First-principles data

CdZn$_7$Hg$_2$S$_4$Se$_6$ in Cm, monoclinic; DFT (r2SCAN); ρ: 5.609 g/cc; average nearest-neighbor distance: 2.413 Å; length of lattice vector a: 33.16 Å; b lattice parameter: 4.032 Å; c-axis lattice parameter: 6.984 Å; β angle of the conventional unit cell: 94.02 degrees
Zr3FeCo2Ga3 in P-62m; DFT (PBEsol); ρ: 8.011 g/cc; average nearest-neighbor distance: 2.559 Å; length of lattice vector a: 6.907 Å; c-axis lattice parameter: 3.294 Å; average distance from Co to its 6 nearest neighbors: 2.621 Å; average distance from Fe to its 6 nearest neighbors: 2.467 Å
NbV7Pd in Imm2; DFT (r2SCAN); ρ: 7.355 g/cc; average nearest-neighbor distance: 2.556 Å; length of lattice vector a: 3.078 Å; b lattice parameter: 9.033 Å; c-axis lattice parameter: 9.030 Å; average distance from Nb to its 8 nearest neighbors: 2.691 Å
BaIn6AlGa in No. 99; DFT (PBEsol); ρ: 6.636 g/cc; average nearest-neighbor distance: 2.956 Å; length of lattice vector a: 4.608 Å; c-axis lattice parameter: 10.88 Å; average distance from Ga to its 5 nearest neighbors: 2.814 Å; average distance from Al to its 5 nearest neighbors: 2.800 Å
Ga$_4$InN$_4$Sb in Cm, monoclinic; DFT (r2SCAN); ρ: 6.416 g/cc; average nearest-neighbor distance: 2.045 Å; length of lattice vector a: 11.72 Å; b lattice parameter: 3.394 Å; c-axis lattice parameter: 8.665 Å; β angle of the conventional unit cell: 120.9 degrees
SrNiSnPb2 in I4mm; DFT (r2SCAN); ρ: 8.529 g/cc; average nearest-neighbor distance: 2.750 Å; length of lattice vector a: 4.883 Å; c-axis lattice parameter: 11.10 Å; mean nearest-neighbor distance d$_{NN}$(Pb): 2.651 Å; mean nearest-neighbor distance d$_{NN}$(Sn): 2.463 Å
W$_3$Zr$_2$HfN$_6$ in P3, trigonal; DFT (r2SCAN); ρ: 11.82 g/cc; average nearest-neighbor distance: 2.098 Å; length of lattice vector a: 5.257 Å; c-axis lattice parameter: 5.849 Å; average distance from Hf to its 3 nearest neighbors: 2.200 Å; average distance from Zr to its 3 nearest neighbors: 2.176 Å
CuZnAg$_4$La$_8$Mg$_2$ in P2/m, monoclinic; DFT (r2SCAN); ρ: 6.387 g/cc; average nearest-neighbor distance: 3.151 Å; length of lattice vector a: 9.334 Å; b lattice parameter: 5.429 Å; c-axis lattice parameter: 9.377 Å; β angle of the conventional unit cell: 109.7 degrees
MgCa$_2$Te$_3$ in Immm, orthorhombic; hybrid DFT (HSE06); ρ: 4.439 g/cc; average nearest-neighbor distance: 3.061 Å; length of lattice vector a: 4.391 Å; b lattice parameter: 6.287 Å; c-axis lattice parameter: 13.21 Å; average distance from Te to its 6 nearest neighbors: 3.122 Å
Bi$_4$AuAgK$_4$Cs$_6$ in C2/m, monoclinic; DFT (r2SCAN); ρ: 4.984 g/cc; average nearest-neighbor distance: 3.385 Å; length of lattice vector a: 20.36 Å; b lattice parameter: 6.342 Å; c-axis lattice parameter: 10.99 Å; β angle of the conventional unit cell: 100.3 degrees
MnTiLaB$_2$ in F222, orthorhombic; DFT (PBEsol); ρ: 5.936 g/cc; average nearest-neighbor distance: 2.357 Å; average distance from Mn to its 4 nearest neighbors: 2.193 Å; average distance from Ti to its 4 nearest neighbors: 2.193 Å
GaAlAg$_6$Mg$_8$ in I4/mmm, tetragonal; DFT (r2SCAN); ρ: 5.349 g/cc; average nearest-neighbor distance: 2.854 Å; length of lattice vector a: 4.742 Å; c-axis lattice parameter: 25.91 Å; average distance from Ga to its 8 nearest neighbors: 2.891 Å; average distance from Al to its 8 nearest neighbors: 2.891 Å
SrBa$_3$Se$_3$Te in Pmmm, orthorhombic; DFT (r2SCAN); ρ: 4.836 g/cc; average nearest-neighbor distance: 3.295 Å; length of lattice vector a: 4.721 Å; b lattice parameter: 6.650 Å; c-axis lattice parameter: 9.452 Å; average distance from Ba to its 6 nearest neighbors: 3.346 Å
Ca2Mg3InZn8 in P-4m2; DFT (r2SCAN); ρ: 4.967 g/cc; average nearest-neighbor distance: 2.679 Å; length of lattice vector a: 6.875 Å; c-axis lattice parameter: 5.595 Å; average distance from Mg to its 10 nearest neighbors: 2.837 Å; average distance from In to its 10 nearest neighbors: 2.940 Å
strontium gallate (SrGa$_2$O$_4$) in Fd$\bar{3}$m, cubic; hybrid DFT (HSE06); ρ: 5.518 g/cc; average nearest-neighbor distance: 2.074 Å; length of lattice vector a: 8.882 Å; average distance from Ga to its 6 nearest neighbors: 2.043 Å
Zn$_6$NiFe$_3$V$_2$ in I4mm, tetragonal; DFT (r2SCAN) (remark: doubtful); ρ: 7.730 g/cc; average nearest-neighbor distance: 2.565 Å; length of lattice vector a: 3.627 Å; c-axis lattice parameter: 23.53 Å; average distance from Ni to its 12 nearest neighbors: 2.599 Å; average distance from Fe to its 12 nearest neighbors: 2.616 Å
ordered Ba0.5Sr0.5Fe2Se4 in No. 83; DFT (r2SCAN) (remark: not the ground state); ρ: 5.117 g/cc; average nearest-neighbor distance: 2.486 Å; length of lattice vector a: 8.069 Å; c-axis lattice parameter: 5.384 Å; average distance from Ba to its 12 nearest neighbors: 3.704 Å; average distance from Sr to its 12 nearest neighbors: 3.595 Å
scheelite LLF; DFT (PBEsol); ρ: 6.219 g/cc; average nearest-neighbor distance: 1.941 Å; length of lattice vector a: 5.122 Å; c-axis lattice parameter: 10.50 Å; average distance from Lu to its 8 nearest neighbors: 2.233 Å; vs measured: density = 6.186 g/cm³ (scheelite, 300 K), a = 5.132, c = 10.59 Å (scheelite type)
ScInTiZnN in Pmmm; DFT (r2SCAN); ρ: 5.784 g/cc; average nearest-neighbor distance: 2.308 Å; average distance from Sc to its 2 nearest neighbors: 2.147 Å; average distance from In to its 2 nearest neighbors: 2.350 Å
Sn$_5$GeSi$_2$C$_4$ in P1, triclinic; DFT (r2SCAN); ρ: 5.735 g/cc; average nearest-neighbor distance: 1.949 Å; length of lattice vector a: 6.375 Å; b lattice parameter: 6.477 Å; c-axis lattice parameter: 6.599 Å; mean nearest-neighbor distance d$_{NN}$(Ge): 2.122 Å
GaZr$_3$N in Cmcm, orthorhombic; DFT (r2SCAN); ρ: 6.915 g/cc; average nearest-neighbor distance: 2.383 Å; length of lattice vector a: 3.398 Å; b lattice parameter: 11.42 Å; c-axis lattice parameter: 8.847 Å; average distance from Ga to its 8 nearest neighbors: 2.872 Å
CuCd$_2$MgO$_4$ in Cmmm, orthorhombic; DFT (r2SCAN); ρ: 6.643 g/cc; average nearest-neighbor distance: 2.068 Å; length of lattice vector a: 6.142 Å; b lattice parameter: 10.03 Å; c-axis lattice parameter: 3.058 Å; average distance from Cd to its 6 nearest neighbors: 2.323 Å
Mn4VPtC2 in No. 71; DFT (r2SCAN); ρ: 10.15 g/cc; average nearest-neighbor distance: 2.089 Å; length of lattice vector a: 2.693 Å; b lattice parameter: 5.303 Å; c-axis lattice parameter: 11.22 Å; average distance from V to its 2 nearest neighbors: 2.312 Å
Al$_5$Ru$_4$Ge in Cmmm, orthorhombic; DFT (r2SCAN); ρ: 7.517 g/cc; average nearest-neighbor distance: 2.546 Å; length of lattice vector a: 4.341 Å; b lattice parameter: 14.32 Å; c-axis lattice parameter: 4.349 Å; average distance from Al to its 14 nearest neighbors: 2.775 Å